orthorhombic Ba2BiAlS5 in No. 62 | r2SCAN+rVV10 | conduction-band effective mass: 0.91 m0
PdSiSe in Pca21 | r²SCAN | conduction-band effective mass: 0.14 m0
tetragonal K2SrSnSe4 in No. 121 | r2SCAN+rVV10 | conduction-band effective mass: 0.38 m0
monoclinic Ag3SiF7 in No. 8 | r²SCAN | conduction-band effective mass: 0.62 m0
monoclinic RbBiCuCl6 in No. 5 | r2SCAN+rVV10 | conduction-band effective mass: 7.20 m0
Li2SnF6 in P42/mnm | r²SCAN | conduction-band effective mass: 0.81 m0
Na2LiMn(CO3)(PO4) in P21/m | r2SCAN+U | conduction-band effective mass: 0.59 m0
orthorhombic Ba2MnSe3 in No. 62 | r2SCAN+rVV10 | conduction-band effective mass: 0.62 m0
rhombohedral Na3Ag3As2 in No. 166 | r²SCAN | conduction-band effective mass: 0.20 m0
triclinic C4H10CaN8O6 in No. 2 | r2SCAN+rVV10 | conduction-band effective mass: 32.00 m0
monoclinic Cu2MgSiTeSe3 in No. 8 | r²SCAN | conduction-band effective mass: 0.18 m0
Tl3Tm2YS6 in C2/m | r2SCAN+rVV10 | conduction-band effective mass: 0.89 m0
orthorhombic LaPoI in No. 59 | r2SCAN+rVV10 | conduction-band effective mass: 1.20 m0
orthorhombic Sr2BrCl3 in No. 38 | r2SCAN+rVV10 | conduction-band effective mass: 0.45 m0
cubic Cs2HgSiCl6 in No. 225 | r2SCAN+rVV10 | conduction-band effective mass: 0.46 m0
tetragonal RaIn2Te4 in No. 97 | r2SCAN+rVV10 | conduction-band effective mass: 0.27 m0
monoclinic Cu2SiS3 | r²SCAN | conduction-band effective mass: 0.74 m0
ScSeS in P-1 | r²SCAN | conduction-band effective mass: 0.52 m0
CuMg30TiO32 in P4/mmm | r2SCAN+U | conduction-band effective mass: 22.00 m0
monoclinic Rb3CdB5O10 in No. 14 | r²SCAN | conduction-band effective mass: 0.60 m0
K2ReN3 in Cmcm | r²SCAN | conduction-band effective mass: 0.48 m0
ABW-type RbAlSiO4 | r²SCAN | conduction-band effective mass: 0.47 m0
monoclinic RbLa(CO3)2 in No. 15 | r²SCAN | conduction-band effective mass: 2.70 m0
Sr2YRuO6 in Fm-3m | r²SCAN | conduction-band effective mass: 0.80 m0